First-principles data

formula & symmetry & method & ρ(300 K) [μΩ-cm] \\
\hline
trigonal hafnium niobium indium carbide HfNbInC & P-3m1, no. 164 & DFT (r2SCAN) & 36.0 \\